compound & symmetry & case & theory & remark & result \\
\hline
Cr3CAs & Cmcm & - & DFT (r2SCAN) & not the ground state & density of states within about 0.4 eV of the Fermi level 0.762 states/eV per atom; spin polarisation near the Fermi level 18.93 %; largest spin moment on one atom 1.439 μB \\
B2 W0.5Mo0.5 & - & - & r²SCAN+SOC & - & density of states within about 0.4 eV of the Fermi level 0.472 states/eV per atom \\
Pd2Mn3Ni2 & Fmm2 & - & DFT (PBEsol) & doubtful & density of states within about 0.4 eV of the Fermi level 1.349 states/eV per atom; spin polarisation near the Fermi level -19.23 %; largest spin moment on one atom 3.420 μB \\
C15 NbCr2 & #227 & - & DFT (r2SCAN) & - & density of states within about 0.4 eV of the Fermi level 1.025 states/eV per atom \\
ordered NbWS1.5Se2.5 & #6 & neutral S-on-Se antisite defect (S_Se) (site 5 of 5), cell size N_atoms = 24 & rVV10 & - & density of states within about 0.4 eV of the Fermi level 0.468 states/eV per atom \\
Ir3Si & #140 & - & r²SCAN+D3(BJ) & - & density of states within about 0.4 eV of the Fermi level 0.526 states/eV per atom \\
Y4GeBiSe2 & #10 & P atom occupying a Bi lattice site (P_Bi), 1 of 4 replaced & r²SCAN+SOC & - & density of states within about 0.4 eV of the Fermi level 0.258 states/eV per atom \\
ordered Sr0.5Ca0.5Ag2 & #5 & - & DFT (r2SCAN) & - & density of states within about 0.4 eV of the Fermi level 0.378 states/eV per atom; energy of mixing from CaAg2 and SrAg2 in the Imma structure 5.982 meV/atom \\
CaYAgCu & #216 & neutral Ag-on-Ca antisite defect (Ag_Ca), cell size N_atoms = 32 & DFT (PBEsol) & - & density of states within about 0.4 eV of the Fermi level 0.701 states/eV per atom \\
In2Ga5GeP2Sb6 & #1 & close dopant pair & DFT (r2SCAN) & - & density of states within about 0.4 eV of the Fermi level 0.092 states/eV per atom; interaction energy of the pair (negative for attraction) -0.200 eV \\
Ta4NbMo2C7 & Cm & neutral Mo-on-Ta antisite (site 3 of 4), 42-atom cell & r²SCAN+SOC & - & density of states within about 0.4 eV of the Fermi level 0.353 states/eV per atom \\
Ba2RuRhGe2 & #115 & Ni atom occupying a Rh lattice site (Ni_Rh), 1 of 4 replaced & HSEsol & - & density of states within about 0.4 eV of the Fermi level 0.506 states/eV per atom \\